C22H24S2 (P-1), under an applied pressure of 3 GPa
functional: SOGGA
calculated direct band gap: 2.508 eV

Sr2Lu2O5 (strontium lutetium oxide) (P4/mmm)
functional: HISS
calculated direct band gap: 4.630 eV

Cs-In compound CsIn3 (I-4m2), uniaxial [001] strain of -1.5%, laterally clamped
functional: HSE
calculated direct band gap: 0.446 eV
E_strained − E_unstrained: 1.600 meV atom⁻¹
uniaxial tensile stress (negative in compression): -0.895 GPa

O6TeW, ultrathin sheet
functional: r²SCAN
calculated direct band gap: 0.206 eV

Mo2S2Se2Te2W (P3m1)
functional: r²SCAN+D3(BJ)
remark: doubtful: the gap is so narrow that the bands may be crossed or inverted
calculated direct band gap: 0.257 eV

MgCd2Zn3Te6 (magnesium cadmium zinc telluride) (Pmm2)
functional: HSE
calculated direct band gap: 1.964 eV

ordered CsAlSe1.5S0.5 (Pm)
functional: TPSSh
calculated direct band gap: 4.070 eV
median energy of optical transitions: 7.530 eV

C2H12B2N2 (P21/c), under an applied pressure of 2 GPa
functional: HSE06+D3
calculated direct band gap: 7.911 eV

AgCu2LiSe4Zr (P-42m), [001]–[100] shear strain: +4.5%
functional: HSE
calculated direct band gap: 2.669 eV
E_strained − E_unstrained: 2.352 meV atom⁻¹
shear stress: 0.694 GPa

BaO6SrTaY (I-4)
functional: DD-PBE0
calculated direct band gap: 5.785 eV

NaF5 (sodium fluoride) (I41/amd), under an applied pressure of 20 GPa
functional: SG4
calculated direct band gap: 0.956 eV

HfZrMo4O16 (C2)
functional: r²SCANh
calculated direct band gap: 4.170 eV
median energy of optical transitions: 8.008 eV

Bi4Te4SeS (P2/m), -1.5% uniaxial strain along [010]
functional: evGW@r²SCAN
calculated direct band gap: 0.760 eV

Mg3Se2Sn3Te4 (C2/m), uniaxial [001] strain of +3%
functional: optB88-vdW
remark: doubtful: the gap is so narrow that the bands may be crossed or inverted
calculated direct band gap: 0.652 eV

C13H6S12 (P-1)
functional: rVV10
calculated direct band gap: 1.045 eV

CaZn2O3 (calcium zinc oxide) (P3m1), under an applied pressure of 6 GPa
functional: HSE06@PBE
calculated direct band gap: 3.091 eV